{"compound": "polar orthorhombic Hf₀.₅Zr₀.₅O₂ whose cation sites are 3.12% Y and 3.12% Sc, with 1.56% of the O sites vacant to compensate", "system": "stress-free, one quasi-random Hf15Zr15YScO63 cell, single domain, axis 1 the long one and 3 along the polarization as counted from fluorite", "method": "LDA", "remark": "not checked against measurements", "piezo coefficient d33 [pm/V]": -2.8, "piezo coefficient d31 [pm/V]": -0.5, "piezo coefficient d32 [pm/V]": -2.3, "piezo coefficient d15 [pm/V]": -1.3, "piezo coefficient d24 [pm/V]": 8.8, "clamped-film piezoelectric coefficient d33,f along c [pm/V]": -3.80}
{"compound": "gas-phase dissociative electron attachment e⁻ + InMe(tBu) → In(tBu)⁻ + CH3", "method": "ωB97M-V//ωB97X-D3(BJ)", "remark": "not checked against measurements", "thermodynamic threshold (T = 0 K) [eV]": 0.93}
{"compound": "bare (1̄11) surface of the monoclinic polymorph of ZrO₂", "system": "ordered monolayer of the phosphonic acid C11H25O3P (R-PO(OH)2 → RPO3H* + H*, R = undecyl, H* on a surface anion), 2.25 molecules per nm², 1 per cell", "method": "rev-vdW-DF2", "remark": "not checked against measurements; protons moved, so the layer isn't quite the equation's product", "grafting energy per molecule from the vapour onto the ungrafted surface (favourable when negative) [eV]": -4.09, "area-normalised energy of reaction between the uncoated substrate and the vapour (negative when exothermic) [eV/nm²]": -9.2}
{"compound": "gaseous GaH2(NiPr2)", "system": "name: (diisopropylamido)dihydridogallium", "method": "ωB97X-D3(BJ)", "central atom–ligand distance d(Ga–H) [Å]": 1.562, "distance between the gallium and nitrogen atoms [Å]": 1.819, "H-Ga-H bond angle [degrees]": 124, "smallest hydrogen–gallium–nitrogen angle [degrees]": 115, "largest H–Ga–N bond angle [degrees]": 120}
{"compound": "bare (110) face of NiAl", "system": "C atom (bonded to H, N and C; one of 2 alike) of intact adsorbed pyridine, coverage 1.08 per nm²", "method": "r²SCAN ΔSCF on r²SCAN+rVV10 geometries", "remark": "its lab check passed, but had no case like this", "binding energy Eb of the carbon 1s level with respect to the Fermi energy after calibration to one experimental line [eV]": 285.33}
{"compound": "H₃PO₄(aq) + SiF(OH)₂(OSiH₃)(aq) → SiF(OH)₂(OP(O)(OH)₂)(aq) + SiH₃(OH)(aq)", "system": "undissociated molecules at 1 mol/L in pure water, no explicit solvent", "method": "PBE0-D3(BJ)/SMD//B3LYP-D4", "remark": "checked against only a few measurements", "free energy of reaction ΔGr (T = 25 °C) [kJ/mol]": 16.9}
{"compound": "Si₀.₅Ge₀.₅(100)-(2×1):Cl (1 Cl per dimer atom)", "system": "reaction Si2H6 → SiH2(SiH3)* + H* (opening one of the surface's Si-Ge bonds), 1.22 nm² cell", "method": "r²SCAN+rVV10", "remark": "this method missed its lab check on barriers; a lower path may exist; one random arrangement of the alloy", "ΔETS (vs. separated reactants) [eV]": 1.67}
{"compound": "O-segregated Ru(0001)/TiN(001) coincidence interface", "system": "one solute atom per 1.01 nm², matched at 16:11 surface cells, rotated by 4.3°, TiN strained by 3.1% and -0.2%", "method": "r²SCAN", "remark": "not checked against measurements; an idealized interface, with no sites tried inside the TiN", "ΔEFS of an interstitial solute, bulk Ru site to Ru fracture surface (negative if bound) [eV]": -4.34}
{"compound": "Zn-Si co-doped wurtzite GaN with 4.17% Zn and 4.17% Si on the cation sites", "system": "stress-free, one quasi-random Ga44Zn2Si2N48 cell", "method": "r²SCAN+rVV10", "remark": "not checked against measurements", "open-circuit LA velocity along c, vL^D [km/s]": 8.24}
{"compound": "ZnF2(110)", "system": "reaction Zn* + F* + Al(CH3)3(g) → Zn(CH3)* + AlF(CH3)2(g) at a top Zn atom (originally bonded to 5 F), 1.65 nm² cell", "method": "ωB97M-V//r²SCAN+rVV10", "remark": "not checked against measurements", "reaction energy of ligand uptake [eV]": -0.01}
{"compound": "an adlayer of CH2CHCH2 on Mo(111)", "system": "1.2 nm² cell", "method": "RPBE//rev-vdW-DF2", "remark": "a forced packing, past saturation", "E_f per adsorbate at 6.7 nm⁻² (average, referenced to CH₄(g) and H₂(g)) [eV]": 3.89}
{"compound": "GaN", "system": "interstitial nitrogen, charge -1, atom: Ga with 4 N at 1.82 to 1.96 Å, 2.8 Å from the defect", "method": "PBEsol ΔSCF on r²SCAN geometries", "remark": "such values missed their lab check, which had only other elements", "EB(Ga 2p) − EB(Ga 2p, perfect crystal) [eV]": -0.88}
{"compound": "WSi₂", "space_group": "I4/mmm, no. 139", "system": "substitutional tin on the silicon site, rich limits set by the pure elements or spontaneous vacancies, ignoring other compounds", "method": "r²SCAN", "remark": "not checked against measurements; may not be converged with the cell's size", "E_sol(Sn), W-rich, μ_Sn = E_bulk(Sn) [eV]": 1.82, "E_sol(Sn), Si-rich, μ_Sn = E_bulk(Sn) [eV]": 2.29}
{"compound": "hydroxylated (1̄11) surface of monoclinic HfO₂ with 2.3 terminal and 2.3 bridging OH groups per nm²", "system": "O atom (bonded to C, and to Hf of the surface; one of 2 alike) of intact adsorbed tricarbonyl(2,3-dimethylbutadiene)ruthenium, coverage 0.76 per nm²", "method": "PBEsol ΔSCF on r²SCAN+rVV10 geometries", "remark": "not checked against measurements", "core-level O 1s binding-energy shift (relative to O bonded to C in gaseous Ru(dmbd)(CO)3) [eV]": -0.06}
{"compound": "gas-phase dissociative ionization e⁻ + TiCl3(StBu) → TiCl2(StBu)⁺ + Cl + 2 e⁻", "method": "B2GP-PLYP-D3(BJ)//ωB97X-D3(BJ)", "remark": "not checked against measurements", "thermodynamic threshold (T = 0 K) [eV]": 11.36}
{"compound": "gas-phase dissociation AlPhCl2⁻ → AlCl2 + Ph⁻", "method": "ωB97M-V//ωB97X-D3(BJ)", "remark": "not checked against measurements", "dissociation energy D_0 [eV]": 3.84}
{"compound": "amorphous 3:1:1 indium-gallium-zinc oxide", "system": "O atom (bonded to 3 In and 1 Zn; 2.66 Å from the defect) at an O vacancy holding one H (charge -1; as H on metal; the missing O was bonded to 2 In and 2 Zn; nearest metals Ga at 1.6 Å, In at 1.6 Å, Zn at 2.1 Å, Ga at 3.2 Å and Zn at 3.4 Å)", "method": "r²SCAN", "remark": "not checked against measurements; a learned potential made the glass; it may ionize in a larger cell; metals trap two of the electrons, and in HSE06 such forms are almost never as stable as charge +1; without the cell's charged background, about 0.2 eV higher per unit of positive charge; with the core hole its sign may differ", "ΔEB(O 1s, initial state) with respect to the pristine-film O average [eV]": -0.30, "change in the atom's initial-state O 1s binding energy on introducing the defect [eV]": -0.04}
{"compound": "a 2-atom Ta cluster on a free monolayer of MoS2, with one top S in 16 missing", "system": "lowest heaped or upright form", "method": "r²SCAN+rVV10", "minimum intra-cluster Ta-Ta bond length [Å]": 2.39, "shortest distance to a surface S atom [Å]": 2.31, "Q_Bader of the cluster [e]": 1.21, "μ_spin(cluster), Hirshfeld [μB]": 1.8, "metal–support adhesion energy of the whole cluster, with the free cluster held in its adsorbed shape (positive if bound) [eV]": 3.41}
{"compound": "cubic BAs", "space_group": "F4̄3m, no. 216", "system": "substitutional tin on the arsenic site, charge -1, no free-carrier scattering", "method": "PBEsol (partly with r²SCAN force constants) + T-matrix and Boltzmann transport", "remark": "the same calculation in r2SCAN missed its lab check on dopants that give free carriers", "critical defect concentration for a 10% drop in κL at 300 K [cm^-3]": 8.9e+17, "critical defect concentration for a 50% drop in κL at 300 K [cm^-3]": 9.8e+18}
{"compound": "(001)-oriented TiO₂/HfO₂ superlattice in the rutile structure", "system": "2 and 1 cation planes in turn, stress-free, space group P42/mnm, the ideal rutile cell's axes a ≤ b", "method": "LDA", "remark": "the same calculation in r2SCAN+rVV10 missed its lab check; the rutile cell can't hold a distortion that may lower it; functionals give different space groups; undoped rutile TiO2 comes out much too soft", "soft-mode frequency along the a axis [cm⁻¹]": 65, "soft-mode frequency (E ∥ b) [cm⁻¹]": 65, "polar soft-mode frequency ωSM along c [cm⁻¹]": 201, "soft-mode fraction of the ionic dielectric constant along a": 0.11, "relative contribution of the soft mode to the lattice dielectric constant along b": 0.11, "soft-mode share of the c-axis lattice permittivity": 0.92}
{"compound": "gas-phase reaction Ta(OtBu)5 + H2S → Ta(OtBu)4(SH) + tBuOH", "method": "r²SCAN-D4//PBE0-D3(BJ)", "remark": "not checked against measurements; the saddle lies below the separated products; the barrier from the reactants' complex may be much higher", "ΔH‡ (298 K), one step, relative to separated reactants [kJ/mol]": -6.6}
{"compound": "a shorted capacitor of tetragonal (P42/nmc) Hf0.5Zr0.5O2 (100) between Mo(110) electrodes", "system": "8 cation planes thick, ordered alloy, clamped to the polar phase's lattice, pseudocubic indices, fourfold axis in the plane along the polar phase's long axis, bcc Mo strained to fit the film, abrupt single-domain model", "method": "r²SCAN+rVV10", "remark": "not checked against measurements", "energy relative to the same capacitor with the film in the polar phase [meV per formula unit]": 49, "part of the energy relative to the polar capacitor that comes from the two interfaces and the field [J/m²]": -0.13}
{"compound": "bare ruthenium(0001)", "system": "full inhibitor layer of 1,3-diisopropylimidazol-2-ylidene (bound by IiPr → C9H15N2* + ½ H2), 1.57 nm² cell, 1.9 molecules per nm²", "method": "r²SCAN+rVV10", "remark": "this method missed its lab check on layers' densities and losses", "reaction energy per molecule, averaged over the layer [eV]": -2.22, "reaction energy for reinstating the most weakly bound molecule in the layer [eV]": -1.43}
{"compound": "a-SiO₂ (F coverage: 4.1 nm⁻²)", "system": "(dimethylamino)trimethylsilane adsorbed, 1.45 nm² cell, gas at 10 Pa", "method": "transition-state theory on ωB97M-V//r²SCAN+rVV10", "remark": "not checked against measurements; one patch of a glass that a learned potential made; the slab has a lower form", "base-10 logarithm of the equilibrium fractional coverage of the intact adsorbate at 250 °C, without reactions": -7.8}
{"compound": "gas-phase dissociative electron attachment e⁻ + InMe(NHtBu) → InMe + NHtBu⁻", "method": "r²SCAN-D4//ωB97X-D3(BJ)", "remark": "not checked against measurements", "thermodynamic threshold (T = 0 K) [eV]": 0.75}
{"compound": "the aqueous cleavage of the Si-N bond of Si(CH2SiH3)(OH)2-NHSiH3 (a cluster model of SiCN) by acid hydrolysis with H3O⁺", "system": "3 further explicit waters, etchant at 1 mol/L, associative path", "method": "r²SCAN-D4/SMD//B3LYP-D4", "remark": "this method missed its lab check", "Gibbs free energy of the reactant complex relative to the separated reactants at 25 °C [kJ/mol]": 18.4, "Gibbs free energy of the first transition state (Si-O bond formation) relative to the separated reactants at 25 °C [kJ/mol]": 41.4, "Gibbs free energy of the intermediate (adduct) relative to the separated reactants at 25 °C [kJ/mol]": 27.8, "ΔG‡ of the second TS (Si–N scission with H transfer, 25 °C) measured from the separated reactants [kJ/mol]": 37.3, "free energy of the product complex with respect to the isolated reactants at 25 °C [kJ/mol]": -31.3}
{"compound": "polar o-phase of Hf₀.₅Zr₀.₅O₂ (Pca2_1) with Si substituting 3.12% of the cations and 1.56% of the O sites left vacant without charge compensation", "system": "stress-free, one quasi-random Zr16Hf15SiO63 cell, uniform polarization reversal with the polar and spacer layers swapping roles", "method": "HSE06 on r²SCAN+rVV10 geometries", "remark": "the band's highest image may be no saddle", "calculated band-gap energy (at the transition state) [eV]": 2.32}
{"compound": "am-Al₂O₃ with a surface OH concentration of 7.2 per nm²", "system": "surface Al atom (bonded to 5 O, and to O of the adsorbate; 2.0 Å below the adsorbate-free surface's top heavy atom) beside intact adsorbed HCHO, coverage 0.90 per nm²", "method": "HSE06 ΔSCF on r²SCAN+rVV10 geometries", "remark": "one small patch, and a learned potential made the glass; the surface is metastable, as it has a lower form; its calibration, in a metal, may not carry over; at best metastable, as a reacted form is lower", "Al 2p3/2 BE (vs. E_vac of the adsorbate-free surface, one-point calibration to experiment) [eV]": 79.91}
{"compound": "neutral complex [SnCl₂(H₂O)₂] in water", "system": "seesaw, singlet", "method": "ωB97M-V/SMD//B3LYP-D4 with no outer waters", "net atomic charge of tin from intrinsic atomic orbitals [e]": 0.92, "mean IAO partial charge on the Cl ligands [e]": -0.57, "mean IAO charge of the aqua ligands [e]": 0.11, "partial charge on the most positive H atom from intrinsic atomic orbital analysis [e]": 0.426}
{"compound": "Nb₂N", "space_group": "P3̄1m, no. 162", "system": "substitutional silicon on the nitrogen site, the lowest of the inequivalent sites", "method": "r²SCAN", "remark": "not checked against measurements", "heat of solution of silicon (references: bulk Si, N₂) [eV]": 4.60}
{"compound": "AlNb₄C₃ MAX phase", "system": "r2SCAN structure", "method": "LAK", "areal ballistic conductance for transport normal to the (0001) plane [×10¹⁵ S/m²]": 0.250, "areal ballistic conductance for transport normal to the (101̄0) plane [×10¹⁵ S/m²]": 0.377, "areal ballistic conductance for transport normal to the (112̄0) plane [×10¹⁵ S/m²]": 0.382, "areal ballistic conductance for transport normal to the (101̄1) plane [×10¹⁵ S/m²]": 0.376}
{"compound": "In₂O₃ (amorphous)", "system": "H atom (neighbours In at 1.90 Å (which has 5 O), In at 2.03 Å (6 O); nearest O at 2.45 and 2.52 Å) at interstitial H (charge -1; as H on metal; nearest metals In at 1.9 Å, In at 2.0 Å, In at 2.8 Å, In at 2.8 Å and In at 3.3 Å)", "method": "HSE06 on r²SCAN geometries", "remark": "such values missed their lab check, which had only other elements; a learned potential made the glass; usually not the lowest form at this charge", "quadrupolar coupling C_Q(²H) [MHz]": 0.047, "asymmetry parameter of the nuclear quadrupole interaction": 0.30}